First-principles data

| crystal | symmetry | case | theory | remark | result |
|---|---|---|---|---|---|
| Al11Ti5 | P4mm, #99 | +3.6% uniaxial deformation along [110], cell otherwise fixed | HSEsol | - | near-Fermi-level density of states (DOS, window half-width ≈ 0.4 eV) 0.324 states/eV per atom |
| CdPt5 | Cmmm, #65 | - | PBEsol | - | near-Fermi-level density of states (DOS, window half-width ≈ 0.2 eV) 0.950 states/eV per atom |
| iron telluride | I4/m, #87 | - | HSE06 | - | computed electronic band gap 0.00 eV |
| CrMn2GeS6 | R3, #146 | - | PBEsol | without LO-TO splitting | highest phonon wavenumber at q = 0 (without LO–TO splitting) 369 cm-1 |
| Pd3Ti | Pmmn, #59 | (001) in-plane biaxial strain of -1.5% | SOGGA | - | computed electronic band gap 0.00 eV |
| Mn2YC2 | I4/mmm, #139 | - | MACE-MPA-0 (machine-learned potential) | - | heat of formation -0.31 eV/atom |
| Ag2Pt5Zr | I4/mmm, #139 | - | SevenNet-l3i5 (machine-learned potential) | - | heat of formation -0.52 eV/atom |
| NiPtCoFe | P2/m, #10 | - | SevenNet-l3i5 (machine-learned potential) | - | heat of formation -0.06 eV/atom |